| Crystal | Space group | Functional | Result |
|---|---|---|---|
| triclinic MgGaAlTe2Se2 | #1 | r2SCAN+rVV10 | occupation n_5p per Te atom 4.5; occupied Te 5p band centre relative to the VBM -1.80 eV; occupation n_4p per Se atom 4.7; occupied Se 4p band centre relative to the VBM -2.43 eV |
| PtAg4Au3 | C2/m | r²SCAN | occupation n_5d per Pt atom 9.2; platinum 5d band centre (filled states only, Fermi level at zero) -2.46 eV; occupation n_4d per Ag atom 9.9; silver 4d band centre (filled states only, Fermi level at zero) -4.68 eV; occupation n_5d per Au atom 9.8; gold 5d band centre (filled states only, Fermi level at zero) -4.36 eV |
| monoclinic V5Ru6Si | #10 | r²SCAN | occupation n_3d per V atom 3.8; vanadium 3d band centre (filled states only, Fermi level at zero) -2.55 eV; occupation n_4d per Ru atom 7.4; ruthenium 4d band centre (filled states only, Fermi level at zero) -3.24 eV; occupation n_3p per Si atom 2.9; silicon 3p band centre (filled states only, Fermi level at zero) -4.74 eV |
| trigonal La2MgAu4Sn | #164 | r²SCAN | occupation n_5s per Sn atom 1.5; tin 5s band centre (filled states only, Fermi level at zero) -7.20 eV; occupation n_5p per Sn atom 3.0; tin 5p band centre (filled states only, Fermi level at zero) -2.47 eV |
| trigonal HfRu3Ga2 | #164 | r²SCAN | occupation n_4p per Ga atom 2.1; gallium 4p band centre (filled states only, Fermi level at zero) -3.41 eV |
| orthorhombic Sc2Pt4AlSn | #38 | r²SCAN | occupation n_5s per Sn atom 1.4; tin 5s band centre (filled states only, Fermi level at zero) -8.32 eV; occupation n_5p per Sn atom 2.8; tin 5p band centre (filled states only, Fermi level at zero) -4.09 eV |
| ZrPtGa5 | P4/mmm | r²SCAN | occupation n_4d per Zr atom 3.3; zirconium 4d band centre (filled states only, Fermi level at zero) -3.05 eV; occupation n_5d per Pt atom 8.9; platinum 5d band centre (filled states only, Fermi level at zero) -4.83 eV; occupation n_4s per Ga atom 1.1; gallium 4s band centre (filled states only, Fermi level at zero) -7.12 eV |
| tetragonal Fe2CoRh9 | #123 | r²SCAN | occupation n_3d per Fe atom 6.4; iron 3d band centre (filled states only, Fermi level at zero) -3.63 eV; occupation n_3d per Co atom 7.5; cobalt 3d band centre (filled states only, Fermi level at zero) -3.12 eV; occupation n_4d per Rh atom 8.2; rhodium 4d band centre (filled states only, Fermi level at zero) -2.89 eV |